First-principles data

Q: What does HSE06-D3(BJ)//r2SCAN+rVV10 with a ωB97M-V cluster correction give for the etch step (*Si)2SiBr2 + Br(g) → (*Si)SiBr3 + *Si• (Br• breaking the Si-Si back bond; once the site has reacted with 1 Br2) on mono-Br-terminated Si(100)-(2×1) (one Br bonded to each dimer atom) (1.18 nm² cell) (remark: not checked against measurements; includes the strain of a crowded layer; its electronic state is in doubt; one ligand starts as a bridge to another atom; other bonds change too; without the halogen atom's spin-orbit coupling)?
A: The pre-reaction adsorption energy, negative for a bound state is -0.33 eV.

Task: estimate the rev-vdW-DF2//r2SCAN+rVV10 result for the reaction O-H* + SiMeCl3 → O-SiMeCl2* + HCl (first ligand exchange) on OH-terminated α-cristobalite SiO₂(101) with 4.9 OH nm⁻² as single silanols (1.63 nm² cell) (remark: not checked against measurements).
Answer: adsorption energy prior to reaction (negative values indicate binding) -0.45 eV, reaction energy after byproduct desorption, relative to the separated reactants -0.39 eV, E(separated products) − E(separated reactants) at the best site found -0.47 eV, reaction energy ΔE from non-interacting reactants to adsorbed products, desorption not included -0.83 eV and ΔE for desorption of the volatile product 0.45 eV